With CCSD(T)//ωB97X-D3(BJ), we obtain for the gas-phase ion-pair formation e⁻ + NEt3 → CH3CHN(CH2CH3)2⁺ + H⁻ + e⁻ (parent molecule: triethylamine) (remark: not checked against measurements) an E_th (thermochemical, 0 K) of 7.97 eV.

Calculations on the gas-phase ion-pair formation e⁻ + InCl3(NMe3) → InCl2(NMe3)⁺ + Cl⁻ + e⁻ with PBE0-D3(BJ)//ωB97X-D3(BJ) (remark: not checked against measurements) yield an E_th (thermochemical, 0 K) of 7.20 eV.

Calculations on the gas-phase ion-pair formation e⁻ + WOCl4(NHMe2) → WOCl4⁻ + HNMe2⁺ + e⁻ with B2GP-PLYP-D3(BJ)//ωB97X-D3(BJ) (remark: not checked against measurements) yield an E_th (thermochemical, 0 K) of 5.84 eV.

With B2GP-PLYP-D3(BJ)//ωB97X-D3(BJ), we obtain for the SF2Cl⁻ + F dissociation channel of electron attachment to an isolated SF3Cl molecule (remark: not checked against measurements) an E_th (thermochemical, 0 K) of 0.16 eV.

With CCSD(T)//ωB97X-D3(BJ), we obtain for the gas-phase reaction e + SnF3I → SnF2I + F⁺ + 2e (remark: not checked against measurements) an E_th (thermochemical, 0 K) of 21.97 eV.

With ωB97M-V//ωB97X-D3(BJ), we obtain for dissociative electron ionisation of isolated Mo(C2H4)(CO)2 (products: Mo(C2H4)(CO), CO⁺, 2 e⁻) (remark: not checked against measurements; a ground state's spin is unsure) an E_th (thermochemical, 0 K) of 16.16 eV.

Calculations on the gas-phase electron-impact dissociative ionization MgH + e⁻ → H⁺ + Mg + 2e⁻ with B2GP-PLYP-D3(BJ)//ωB97X-D3(BJ) (remark: not checked against measurements) yield an E_th (thermochemical, 0 K) of 14.81 eV.

Calculations on the gas-phase dissociative ionization e⁻ + AlH(NHtBu) → AlH + NHtBu⁺ (rearranged) + 2 e⁻ with B2GP-PLYP-D3(BJ)//ωB97X-D3(BJ) (remark: not checked against measurements) yield an E_th (thermochemical, 0 K) of 7.79 eV.